Q: What does r2SCAN give for the Cl_Cu-O_i pair in copper (space group Fm-3m, cubic) (108-site supercell, pair distance 3.02 Å, no shared host neighbors, O coordinated to 6 Cu) (remark: not checked against measurements)?
A: The binding energy (positive if they attract) is 0.444 eV.

Q: What does HSE06+rVV10 on r²SCAN+rVV10 geometries give for an isolated In atom on unsupported graphene with a 21.8° tilt GB made up of five- and seven-membered rings (remark: the same calculation in r2SCAN+rVV10 missed its lab check)?
A: The binding energy (at its deepest site, against the free atom, positive if bound) is 1.59 eV, the energy relative to the free atom (at the transition state for passing through) is 7.84 eV, the energy relative to an adatom on the pristine sheet (at its deepest site) is -0.65 eV and the energy relative to an adatom on the pristine sheet (at the transition state for passing through) is 8.78 eV.